Calculated properties

HSE gives Ti3Si3Mo2Ru4 in I4/mmm a DOS within ~0.4 eV of E_F of 0.373 states/eV per atom and a Γ-point frequency of the computational cell's topmost phonon branch of 425.2 1/cm.
r²SCAN predicts that AlTa3C2 in P63/mmc has a DOS within ~0.4 eV of E_F of 0.170 states/eV per atom.
LDA predicts that V2CAsP in P2/m has a DOS within ~0.4 eV of E_F of 0.460 states/eV per atom.
LDA gives Ir10CrTa in C2/m a DOS within ~0.4 eV of E_F of 0.816 states/eV per atom, a spin polarization around the Fermi energy of 7.22 % and a largest atomic spin magnetic moment of 0.834 μB.